Computed values

Crystal	Symmetry	Case	Method	Remark	Result
HfMoN$_{2}$	P$\bar{6}$m2, hexagonal	substitutional C impurity at the N site, 1 in 18	LDA	doubtful: it includes the strain energy of another functional's geometry	substitution energy 2.0 eV
Ti$_{3}$Cu$_{2}$Al(010) surface	Pmmn, orthorhombic	16.7 Å film	r2SCAN	-	work function 3.7 eV
In3GaAlP4As	Cm	-	PET-OMat-S+D3(BJ) (machine-learned potential)	-	longitudinal speed of sound in a polycrystal 5.092 km/s; transverse speed of sound in a polycrystal 2.803 km/s; elastic Debye temperature 323.7 K
AlInGaPSb$_{2}$(110) surface	C222$_{1}$, orthorhombic	5.7 Å film	PBE0@PBE	-	computed band gap 1.8 eV